DFT results

- MgZn3O4 (space group Cm), (010) surface, 6.5 Å film: PBE+D3 valence band maximum below the vacuum level 5.9 eV
- Ga6TeSe2S3, two-dimensional structure: DFT (LDA) (remark: doubtful) valence band maximum below the vacuum level 5.9 eV
- Sn2GeSeTe2 (space group P3m1), (11-20)-oriented surface, 6.4 Å thick film: DFT-PBEsol valence band maximum below the vacuum level 4.5 eV
- β-gallium nitride, (110)-oriented surface, 9.6 Å thick film: PBEsol+D3(BJ) valence band maximum below the vacuum level 5.9 eV [measured: GaN (P63mc): ionisation energy 7.5 eV (p-type; sum of electron affinity and band gap)]
- TaVO5 (space group P21/m), (010)-oriented surface, 7.4 Å thick film: DFT-PBEsol valence band maximum below the vacuum level 6.6 eV
- Cd3Se2Te (space group P3m1), (11-20)-oriented surface, 6.6 Å thick film: DFT-PBEsol valence band maximum below the vacuum level 5.5 eV
- NaLiCl2 (space group P4/mmm), (110)-oriented surface, 13.4 Å thick film: DFT-PBEsol valence band maximum below the vacuum level 6.7 eV
- GeSnO4 (space group Cmmm), (010)-oriented surface, 10.0 Å thick film: DFT (r2SCAN) valence band maximum below the vacuum level 7.5 eV
- KO3Cl phase II, (11-20)-oriented surface, 11.4 Å thick film: HSE06@PBE valence band maximum below the vacuum level 7.5 eV
- CdGeN2 (space group R3m), (11-20) surface, 5.0 Å film: DFT-PBE valence band maximum below the vacuum level 5.3 eV
- CaCdBr4 (space group C2/m), sheet, 2 layers: HSEsol valence band maximum below the vacuum level 8.2 eV
- CuPt-ordered Ga2PAs, (11-20)-oriented surface, 7.8 Å thick film: DFT-PBEsol valence band maximum below the vacuum level 5.1 eV
- rhodium(III) sulfide (Rh2S3) (space group R-3c), (0001)-oriented surface, 7.9 Å thick film: DFT-PBEsol valence band maximum below the vacuum level 5.2 eV
- SnOS (space group P213), (001)-oriented surface, 5.7 Å thick film: DFT-PBEsol valence band maximum below the vacuum level 6.0 eV
- alpha-cristobalite-like CO2 (space group P41212), (001) surface, 4.2 Å film: DFT-PBE valence band maximum below the vacuum level 9.0 eV
- GaAlPSb (space group P3m1), (11-20)-oriented surface, 16.4 Å thick film: PBEsol+D3(BJ) valence band maximum below the vacuum level 4.6 eV